DFT results

r²SCAN+rVV10 gives tetragonal (P42/nmc) Hf$_{0.5}$Zr$_{0.5}$O$_{2}$:La,F with La at a cation-site fraction of 3.12% and F at an anion-site fraction of 1.56% (zero external stress, random alloy modelled by one Zr$_{16}$Hf$_{15}$LaO$_{63}$F SQS) (remark: not checked against measurements) a Hill-averaged bulk modulus of 184 GPa and a G$_{VRH}$ of 61 GPa.

DFT-LDA gives orthorhombic Pca2_1 HfO$_{2}$:Al (6.25% of cation sites) with compensating vacancies on 1.56% and additional uncompensated vacancies on 3.12% of the O sites (zero external stress, random alloy modelled by one Hf$_{30}$Al$_{2}$O$_{61}$ SQS) (remark: not checked against measurements) a Hill-averaged bulk modulus of 226 GPa and a G$_{VRH}$ of 104 GPa.

r²SCAN+rVV10 predicts that polar orthorhombic (Pca21) Hf$_{0.5}$Zr$_{0.5}$O$_{2}$ with Nd on 18.8% of the cation sites and compensating vacancies on 4.69% of the O sites (zero external stress, random alloy modelled by one Hf$_{13}$Zr$_{13}$Nd$_{6}$O$_{61}$ SQS) (remark: not checked against measurements; the polar phase is strongly distorted) has a Hill-averaged bulk modulus of 193 GPa and a G$_{VRH}$ of 84 GPa.

HSE06 hybrid DFT predicts that polar orthorhombic (Pca21) HfO2 with Al on 6.25% of the cation sites and F on 3.12% of the anion sites (stress-free, one quasi-random Hf30Al2O62F2 cell) (remark: not checked against measurements) has a Hill-averaged bulk modulus of 196 GPa and a G$_{VRH}$ of 102 GPa.

DFT-LDA gives polar orthorhombic (Pca21) Hf$_{0.5}$Zr$_{0.5}$O$_{2}$ with Ca on 6.25% of the cation sites and compensating vacancies on 3.12% of the O sites (zero external stress, random alloy modelled by one Hf$_{15}$Zr$_{15}$Ca$_{2}$O$_{62}$ SQS) (remark: not checked against measurements) a Hill-averaged bulk modulus of 221 GPa and a G$_{VRH}$ of 99 GPa.

r²SCAN+rVV10 predicts that tetragonal (P42/nmc) Hf0.5Zr0.5O2 with Ca on 3.12% of the cation sites, compensating vacancies on 1.56% of the O sites and uncompensated vacancies on 3.12% of the O sites (stress-free, one quasi-random Zr16Hf15CaO61 cell) (remark: not checked against measurements) has a Hill-averaged bulk modulus of 194 GPa and a G$_{VRH}$ of 56 GPa.

r²SCAN+rVV10 predicts that tetragonal (P42/nmc) ZrO2 with Ge on 6.25% of the cation sites (stress-free, one quasi-random Zr30Ge2O64 cell) (remark: not checked against measurements) has a Hill-averaged bulk modulus of 188 GPa and a G$_{VRH}$ of 59 GPa.

r²SCAN+rVV10 gives tetragonal ZrO$_{2}$:Si (P42/nmc, Si at 6.25% of cations) (zero external stress, random alloy modelled by one Zr$_{30}$Si$_{2}$O$_{64}$ SQS) (remark: not checked against measurements) a Hill-averaged bulk modulus of 196 GPa and a G$_{VRH}$ of 53 GPa.

DFT-LDA gives polar orthorhombic (Pca21) ZrO2 with Yb on 12.5% of the cation sites and compensating vacancies on 3.12% of the O sites (stress-free, one quasi-random Zr28Yb4O62 cell) (remark: not checked against measurements; the polar phase is strongly distorted; uncertain, as one strain is very soft; the atoms moved further after the cell was relaxed, which leaves some stress) a Hill-averaged bulk modulus of 207 GPa and a G$_{VRH}$ of 79 GPa.

r²SCAN+rVV10 predicts that tetragonal (P42/nmc) Hf0.5Zr0.5O2 with Pb on 9.38% of the cation sites and compensating vacancies on 4.69% of the O sites (stress-free, one quasi-random Zr15Hf14Pb3O61 cell) (remark: not checked against measurements; the tetragonal cell is distorted, and is tetragonal only on average) has a Hill-averaged bulk modulus of 195 GPa and a G$_{VRH}$ of 75 GPa.

r2SCAN meta-GGA predicts that polar orthorhombic (Pca21) Hf$_{0.5}$Zr$_{0.5}$O$_{2}$ with Gd on 6.25% of the cation sites and compensating vacancies on 1.56% of the O sites (zero external stress, random alloy modelled by one Hf$_{15}$Zr$_{15}$Gd$_{2}$O$_{63}$ SQS) (remark: not checked against measurements) has a Hill-averaged bulk modulus of 205 GPa and a G$_{VRH}$ of 102 GPa.

r²SCAN+rVV10 predicts that tetragonal (P42/nmc) Hf0.5Zr0.5O2 with Y on 6.25% of the cation sites, Sc on 6.25% of the cation sites and compensating vacancies on 3.12% of the O sites (stress-free, one quasi-random Hf14Zr14Y2Sc2O62 cell) (remark: not checked against measurements; the tetragonal cell is distorted, and is tetragonal only on average) has a Hill-averaged bulk modulus of 198 GPa and a G$_{VRH}$ of 81 GPa.

r²SCAN+rVV10 predicts that Mg-doped monoclinic HfO$_{2}$ (P21/c) with Mg on 6.25% of cation sites and charge-compensating vacancies on 3.12% of O sites (zero external stress, random alloy modelled by one Hf$_{30}$Mg$_{2}$O$_{62}$ SQS) (remark: not checked against measurements) has a Hill-averaged bulk modulus of 210 GPa and a G$_{VRH}$ of 99 GPa.

HSE06 hybrid DFT predicts that polar orthorhombic (Pca21) HfO$_{2}$ with Sr on 6.25% of the cation sites and compensating vacancies on 3.12% of the O sites, with the dopants filling adjacent cation planes in turn, normal to the polar phase's b axis (supercell of Hf$_{30}$Sr$_{2}$O$_{62}$, σ$_{ij}$ = 0 for all components) (remark: not checked against measurements) has a Hill-averaged bulk modulus of 172 GPa and a G$_{VRH}$ of 96 GPa.

DFT-LDA gives polar orthorhombic (Pca21) ZrO$_{2}$ with Mn on 6.25% of the cation sites and compensating vacancies on 3.12% of the O sites (zero external stress, random alloy modelled by one Zr$_{30}$Mn$_{2}$O$_{62}$ SQS) (remark: not checked against measurements) a Hill-averaged bulk modulus of 208 GPa and a G$_{VRH}$ of 94 GPa.

DFT-LDA gives polar orthorhombic Hf$_{0.5}$Zr$_{0.5}$O$_{2}$ (space group Pca2_1) with 6.25% of the cations replaced by Ba and 12.5% by Ta (zero external stress, random alloy modelled by one Hf$_{13}$Zr$_{13}$Ta$_{4}$Ba$_{2}$O$_{64}$ SQS) (remark: not checked against measurements) a Hill-averaged bulk modulus of 204 GPa and a G$_{VRH}$ of 100 GPa.

r²SCAN+rVV10 predicts that P42/nmc ZrO$_{2}$ containing 6.25 cation% La, compensating O vacancies on 1.56% and further uncompensated O vacancies on 1.56% of the O sites (zero external stress, random alloy modelled by one Zr$_{30}$La$_{2}$O$_{62}$ SQS) (remark: not checked against measurements) has a Hill-averaged bulk modulus of 172 GPa and a G$_{VRH}$ of 64 GPa.

r2SCAN meta-GGA gives polar orthorhombic (Pca21) Hf$_{0.5}$Zr$_{0.5}$O$_{2}$ with Y on 18.8% of the cation sites and compensating vacancies on 4.69% of the O sites (zero external stress, random alloy modelled by one Hf$_{13}$Zr$_{13}$Y$_{6}$O$_{61}$ SQS) (remark: not checked against measurements; the polar phase is strongly distorted; a more distorted form of the stress-free polar phase is lower) a Hill-averaged bulk modulus of 197 GPa and a G$_{VRH}$ of 88 GPa.

GGA-PBEsol gives polar orthorhombic (Pca21) Hf$_{0.75}$Zr$_{0.25}$O$_{2}$ with Ga on 6.25% of the cation sites and compensating vacancies on 1.56% of the O sites (zero external stress, random alloy modelled by one Hf$_{23}$Zr$_{7}$Ga$_{2}$O$_{63}$ SQS) (remark: not checked against measurements) a Hill-averaged bulk modulus of 202 GPa and a G$_{VRH}$ of 95 GPa.

r²SCAN+rVV10 gives Ca-doped monoclinic HfO$_{2}$ (P21/c) with Ca on 9.38% of cation sites and charge-compensating vacancies on 4.69% of O sites (zero external stress, random alloy modelled by one Hf$_{29}$Ca$_{3}$O$_{61}$ SQS) (remark: not checked against measurements) a Hill-averaged bulk modulus of 178 GPa and a G$_{VRH}$ of 89 GPa.

r²SCAN+rVV10 predicts that monoclinic (P21/c) Hf0.5Zr0.5O2 with N on 9.38% of the anion sites and compensating vacancies on 4.69% of the O sites (stress-free, one quasi-random Hf16Zr16O55N6 cell) (remark: not checked against measurements) has a Hill-averaged bulk modulus of 209 GPa and a G$_{VRH}$ of 93 GPa.

DFT-LDA predicts that polar orthorhombic (Pca21) HfO2 with Si on 6.25% of the cation sites, with the dopants filling adjacent cation planes in turn, normal to the polar phase's b axis (stress-free, Hf30Si2O64 cell) (remark: not checked against measurements; uncertain, as one strain is very soft) has a Hill-averaged bulk modulus of 223 GPa and a G$_{VRH}$ of 100 GPa.

DFT-LDA gives polar orthorhombic HfO$_{2}$ (space group Pca2_1) with 6.25% of the cations replaced by Mg and 12.5% by Ta (zero external stress, random alloy modelled by one Hf$_{26}$Ta$_{4}$Mg$_{2}$O$_{64}$ SQS) (remark: not checked against measurements) a Hill-averaged bulk modulus of 223 GPa and a G$_{VRH}$ of 114 GPa.

HSE06 hybrid DFT predicts that the polar Pca2₁ phase of ZrO$_{2}$ with 18.8 cat.% Ce (zero external stress, random alloy modelled by one Zr$_{26}$Ce$_{6}$O$_{64}$ SQS) (remark: not checked against measurements) has a Hill-averaged bulk modulus of 203 GPa and a G$_{VRH}$ of 93 GPa.